Calculated properties

[GGA-PBEsol] Cd3BiBr2Cl in Pm: ΔHf = -0.56 eV atom⁻¹
[LDA] FePtSi2 in P4/mmm, #123 (remark: doubtful: it includes the strain energy of another functional's geometry): ΔHf = -0.33 eV atom⁻¹
[HSE06] IrV in I41/amd, #141: ΔHf = -0.54 eV atom⁻¹
[SOGGA] AgCaEuMg in F-43m, #216 (remark: not the ground state): ΔHf = -0.12 eV atom⁻¹
[RPA@r²SCAN] AlNb in Cmcm, #63: ΔHf = -0.28 eV atom⁻¹
[HSE06] ordered Sr0.75Ca0.25AuP in C2/m, #12: ΔHf = -0.96 eV atom⁻¹
[GGA-PBEsol] GeIr6Pb5 in R32, #155: ΔHf = 0.21 eV atom⁻¹
[LAK] Hf6In2Mo3Tl in Cmmm, #65 (remark: doubtful: it includes the strain energy of another functional's geometry): ΔHf = -0.15 eV atom⁻¹
[GGA-PBEsol] InAl6P4Sb3 in Cm: ΔHf = -0.29 eV atom⁻¹
[GGA-PBEsol] GePb5Sn2 in Pm, #6: ΔHf = 0.25 eV atom⁻¹
[LDA] KVCl6 in R-3: ΔHf = -1.51 eV atom⁻¹
[GGA-PBEsol] Ni2AuAl in P4/mmm: ΔHf = -0.41 eV atom⁻¹
[GGA-PBEsol] AuBaGaNi in R3m, #160: ΔHf = -0.35 eV atom⁻¹
[HSE06] Pb2HgSeS2 in C2/c: ΔHf = -0.42 eV atom⁻¹
[GGA-PBEsol] AgCCsSi in Ama2, #40: ΔHf = 0.74 eV atom⁻¹
[r²SCAN] ordered CaHf0.5Zr0.5P2 in P2/m, #10: ΔHf = -1.47 eV atom⁻¹
[LDA] Al2CuNiPt2 in R3m, #160 (remark: doubtful: it includes the strain energy of another functional's geometry): ΔHf = -0.37 eV atom⁻¹
[rev-vdW-DF2] Ca2AgIn in P4/mmm (remark: doubtful: it includes the strain energy of another functional's geometry): ΔHf = -0.41 eV atom⁻¹
[r²SCAN+rVV10] CO5Zr6 in P4/mmm, #123: ΔHf = -2.44 eV atom⁻¹
[MACE-MPA-0+D3(BJ) (machine-learned potential)] La2O8ScY in Cm, #8: ΔHf = -3.11 eV atom⁻¹
[LDA] AlCu2Ni2 in I4/mmm, #139 (remark: doubtful: it includes the strain energy of another functional's geometry): ΔHf = -0.29 eV atom⁻¹
[GGA-PBEsol] Cd2O4Si in I4/mmm, #139: ΔHf = -1.66 eV atom⁻¹
[HSE06] CaNiMnGe2 in I-4m2: ΔHf = -0.43 eV atom⁻¹
[PET-OMat-S (machine-learned potential)] GaNbRhRu in F-43m, #216: ΔHf = -0.44 eV atom⁻¹
[r²SCAN+D3(BJ)] AlSe3Y in P3m1, #156: ΔHf = -1.54 eV atom⁻¹
[LDA] CrNbRuTa in P4mm, #99 (remark: doubtful: it includes the strain energy of another functional's geometry): ΔHf = -0.19 eV atom⁻¹
[r²SCAN+D3(BJ)] Nb2OSe3 in P3m1: ΔHf = -1.24 eV atom⁻¹
[SevenNet-l3i5 (machine-learned potential)] Na5PS in P4/mmm: ΔHf = -0.62 eV atom⁻¹
[r²SCAN+SOC] LaPdPt4 in P-6m2, #187: ΔHf = -0.78 eV atom⁻¹
[rSCAN] CaInLi2 in Fm-3m, #225: ΔHf = -0.35 eV atom⁻¹
[rVV10] Fe6Co4NiPt in C2/m (remark: doubtful: it includes the strain energy of another functional's geometry): ΔHf = 0.02 eV atom⁻¹
[HSE06] W5Cr in P4/mmm: ΔHf = 0.20 eV atom⁻¹